Simulation summary

Crystal; Case; Functional; Remark; ⁷¹Ga QCC (C_Q) [MHz]; Asymmetry parameter η of the electric field gradient tensor
amorphous form of InGaZnO4; "Ga atom (bonded to 4 O and 1 H; to 4 O without the defect; 2.07 Å from the defect) at interstitial H (charge -1; as H on metal; nearest metals Ga at 1.6 Å, Ga at 2.1 Å, Zn at 3.3 Å, In at 3.3 Å and Ga at 3.3 Å)"; r2SCAN; "such values missed their lab check; a learned potential made the glass; usually not the lowest form at this charge"; 19.7; 0.42